Simulation summary

r2SCAN+rVV10 gives cubic Pt(110)/orthorhombic Ca3VN3(001), fit 3 a shortest distance across of 2.10 Å and an interface dipole of 1.98 eV.
r2SCAN+rVV10 gives tetragonal TiAl(110)/tetragonal CdAs2(100), fit 3 a shortest distance across of 2.47 Å and an interface dipole of 0.453 eV.
r2SCAN+rVV10 with HSE06 band edges gives tetragonal HgCdTe2(100) [zincblende (110)] on a tetragonal CuGaS2(110) substrate, fit 2 a valence offset (film less substrate) of 0.493 eV and a conduction offset (film less substrate) of -1.26 eV.
r2SCAN+rVV10 predicts that P4/mmm NbRu(101) on I41/amd HfSiO4(100), fit 4 (remark: this method failed a lab check: work of separation) has a work of separation of 1.22 J/m².